Calculated properties

diffusion of the interstitial N in bulk tetragonal MoSi2 by PBEsol (remark: the same calculation in r2SCAN missed its lab check) -> migration barrier 0.94 eV
Re (P63/mmc), Pt migration by the vacancy mechanism, on Re's site, paired with a vacancy of Re by r²SCAN (remark: not checked against measurements) -> migration barrier (in all three dimensions) 2.26 eV, top of the highest hop in which the guest moves (above the lowest guest-vacancy pair) 2.26 eV, solute-vacancy binding energy (positive if they attract) 0.10 eV
MoP (P6̄m2, hexagonal), interstitial Os (Osᵢ) diffusion by optB86b-vdW on r²SCAN geometries (remark: not checked against measurements) -> migration barrier (within the (001) plane) 1.31 eV, migration barrier (in all three dimensions) 1.65 eV, solution energy at the highest saddle (against bulk Os) 7.92 eV
ZrN (Fm3̄m, cubic), Be diffusion by exchange with a vacancy, substituting for Zr, as a complex with a vacant Zr site by r²SCAN (remark: not checked against measurements; activation energies built on it missed their lab check) -> migration barrier (in all three dimensions) 3.22 eV, top of the highest hop in which the guest moves (above the lowest guest-vacancy pair) 0.79 eV
VN (P6̄m2, hexagonal), Li diffusion by exchange with a vacancy, V-site substitutional–vacancy pair, vacancy also on the V site by RPBE on r²SCAN geometries (remark: not checked against measurements; a structure wasn't relaxed in its final electronic state; activation energies built on it missed their lab check) -> migration barrier (within the (001) plane) 2.06 eV, upper bound on the migration barrier (in all three dimensions) 3.04 eV, top of the highest hop in which the guest moves (above the lowest guest-vacancy pair) 0.46 eV
migration of B interstitials along the (011) twin boundary in NiSi with the MnP structure by PBEsol (remark: not checked against measurements) -> migration barrier (along [100]) 1.02 eV, migration barrier (along [01-1]) 0.50 eV, migration barrier in the easiest direction minus the bulk's -0.49 eV, migration barrier in the easiest direction minus the bulk's, plus the segregation energy -0.86 eV
Ta₂C (P3̄m1, trigonal), interstitial Os (Osᵢ) diffusion by optB86b-vdW on r²SCAN geometries (remark: not checked against measurements; a lower, disordered structure isn't counted) -> migration barrier (within the (001) plane) 2.52 eV, migration barrier (in all three dimensions) 2.87 eV, solution energy at the highest saddle (against bulk Os) 9.47 eV
RhSi (Pnma), Cu migration by the vacancy mechanism, on Si's site, paired with a vacancy of Si, axes b < a < c by r²SCAN (remark: not checked against measurements; activation energies built on it missed their lab check) -> migration barrier (along [010]) 0.53 eV, upper bound on the migration barrier (in all three dimensions) 1.69 eV, top of the highest hop in which the guest moves (above the lowest guest-vacancy pair) 0.36 eV
TaN (P-6m2), Pd migration by the interstitial mechanism by optB86b-vdW on r²SCAN geometries (remark: not checked against measurements) -> migration barrier (within the (001) plane) 2.21 eV, upper bound on the migration barrier (in all three dimensions) 3.82 eV, solution energy at the highest saddle (against bulk Pd) 13.98 eV, energy of the true interstitial above the lowest form, where it takes a host atom's site 0.19 eV, migration barrier as a true interstitial, never resting on a host atom's site 2.74 eV
NbC (Fm3̄m, cubic), Mn diffusion by exchange with a vacancy, substituting for C, as a complex with a vacant C site by optB86b-vdW on r²SCAN geometries (remark: not checked against measurements; activation energies built on it missed their lab check) -> migration barrier (in all three dimensions) 2.01 eV, top of the highest hop in which the guest moves (above the lowest guest-vacancy pair) 0.92 eV
HfC (Fm3̄m, cubic), interstitial Nb (Nbᵢ) diffusion by RPBE on r²SCAN geometries (remark: not checked against measurements) -> migration barrier (in all three dimensions) 1.33 eV, solution energy at the highest saddle (against bulk Nb) 10.75 eV
TiSi2 (Cmcm), La migration by the vacancy mechanism, on Si's site, paired with a vacancy of Si, axes a < c < b by r²SCAN (remark: not checked against measurements; activation energies built on it missed their lab check) -> migration barrier (along [100]) 2.38 eV, upper bound on the migration barrier (within the (010) plane) 2.47 eV, upper bound on the migration barrier (in all three dimensions) 3.96 eV, top of the highest hop in which the guest moves (above the lowest guest-vacancy pair) 2.38 eV